crystal, case, method, remark, CTL (+3/+1) referenced to the VBM of single-layer WSe₂ [eV]
oxygen-vacancy–hydrogen complex near the interface of amorphous-Al₂O₃-capped monolayer WSe₂, distance from interface 1 into the amorphous Al₂O₃: 1.7 Å, TASK, one site in one model; one charge is only metastable; the passivant doesn't stay bonded at the defect; a nearby site is lower; a lower state of another sort isn't counted; includes a wider rearrangement of the stack; an unsure charge correction; its depth differs with its charge; the same calculation in HSE06 missed its lab check, -1.03